Calculated properties

According to RPBE//rev-vdW-DF2, OSiO adsorbed on Rh(211) (remark: the same calculation in rev-vdW-DF2 missed its lab check) has a formation energy (against H2O(g), SiH4(g) and H2(g)) of -1.73 eV.
At the r2SCAN+rVV10//rev-vdW-DF2 level, CF3C(O)O adsorbed on Ir(211) (remark: the same calculation in rev-vdW-DF2 missed its lab check) shows a formation energy (against H2O(g), CH4(g), HF(g) and H2(g)) of 3.19 eV.
According to RPBE//rev-vdW-DF2, PH on the Co/Si-terminated (100) surface of CoSi (remark: the same calculation in rev-vdW-DF2 missed its lab check; some starts fell apart, so it may be short-lived) has a formation energy (against PH3(g) and H2(g)) of -0.63 eV.
According to r2SCAN+rVV10//rev-vdW-DF2, CHCHCH on the Al/Ir-terminated (110) surface of IrAl (remark: the same calculation in rev-vdW-DF2 missed its lab check) has a formation energy (against CH4(g) and H2(g)) of 3.29 eV.
According to rev-vdW-DF2, Mo(N(CH3)2)3(NH3) adsorbed on Mo/N-terminated β-Mo2N(001) (remark: this method missed its lab check) has a formation energy (against Mo(s), CH4(g), NH3(g) and H2(g)) of 2.68 eV.
At the rev-vdW-DF2 level, Mo(PF₃)₃_ads on molybdenum (110) (remark: this method missed its lab check) shows a formation energy (against Mo(s), HF(g), PH3(g) and H2(g)) of -7.40 eV.
At the r2SCAN+rVV10//rev-vdW-DF2 level, cyclo-C(CHCH)CHCHCHCHCH adsorbed on Ru(0001) (remark: the same calculation in rev-vdW-DF2 missed its lab check) shows a formation energy (against CH4(g) and H2(g)) of 6.28 eV.
At the r²SCAN level, the F_O defect in a-In-Ga-Zn-O with a cation ratio of In:Ga:Zn = 10:1:1 (E_F = E_C, relative to ½F₂ and ½O₂, O site with In neighbors at 2.15, 2.15, 2.21 and 2.21 Å in the pristine host) (remark: a learned potential made the glass; not checked against measurements; one site in one model) shows a formation energy (charge +1) of -1.04 eV.
At the HSE level, interstitial O near the interface of amorphous Al2O3 on amorphous InGaZnO4 (2.3 Å into the amorphous InGaZnO4 from interface 1, bonded to 2 O at charge +2, bonded to 2 Ga + 1 Zn at charge -2, Fermi level at the VBM of amorphous InGaZnO4, against O2 molecules) (remark: one site in one model; includes a wider rearrangement of the stack; the defect moves or rebonds away from this site; not converged with the cell's size; not checked against measurements) shows a formation energy (charge -2) of 4.11 eV.
According to DD-PBE0, F_O in a-InGaZnO₄ (n-type limit (E_F at the CBM), chemical potentials set by ½F₂ and ½O₂, original first shell of the O site: Zn at 1.91 Å, In at 2.09, 2.18 and 2.27 Å) (remark: a learned potential made the glass; not checked against measurements; one site in one model) has a formation energy (charge +1) of -0.03 eV and a formation energy (charge -1) of 0.05 eV.
At the RPBE//rev-vdW-DF2 level, SiH₃SiHSiH₃ adsorbed on the Si-terminated NbSi₂(101̄2) surface (remark: the same calculation in rev-vdW-DF2 missed its lab check; some starts fell apart, so it may be short-lived) shows a formation energy (against SiH4(g) and H2(g)) of -0.55 eV.
At the DD-PBE0 level, Cl interstitial defect in amorphous In₂O₃ (site-averaged, Fermi level at the conduction band minimum (n-type limit), ½Cl₂ reference) (remark: a learned potential made the glass; not checked against measurements) shows a formation energy (charge -1) of -0.47 eV.
According to RPBE//rev-vdW-DF2, atomic H adsorbed on Al/Sc-terminated Al3Sc(111) precovered with 8.6 Cl per nm² (1.16 nm² cell) (remark: the same calculation in rev-vdW-DF2 missed its lab check on clean surfaces) has a formation energy (against H2(g)) of -0.12 eV and a change in adsorption energy from the clean surface (positive if weaker) of 0.18 eV.
According to RPBE//rev-vdW-DF2, SiFI adsorbed on the (131) surface of C54-phase TiSi₂ with mixed Si/Ti termination (lattice parameters a < b < c) (remark: the same calculation in rev-vdW-DF2 missed its lab check; some starts fell apart, so it may be short-lived) has a formation energy (against HF(g), SiH4(g), HI(g) and H2(g)) of -2.84 eV.
According to rev-vdW-DF2, Al(CH₃CH(CH₂)CH₃)(CH₂CHCH₂)(ads) on NiAl(110) terminated by a mixed Al/Ni layer (remark: this method missed its lab check) has a formation energy (against Al(s), CH4(g) and H2(g)) of 4.32 eV.
According to r²SCAN, oxygen interstitial close to the amorphous HfO₂/amorphous SiO₂ interface (1.8 Å into the amorphous HfO2 from interface 2, bonded to 4 Hf at charge +2, bonded to 2 Hf + 1 Si at charge -2, Fermi level at the VBM of amorphous HfO2, against O2 molecules) (remark: one site in one model; includes a wider rearrangement of the stack; the defect moves or rebonds away from this site; not converged with the cell's size; not checked against measurements) has a formation energy (charge +2) of -0.43 eV, a formation energy (charge +1) of 0.26 eV, a formation energy (charge 0) of 0.53 eV and a formation energy (charge -1) of 1.64 eV.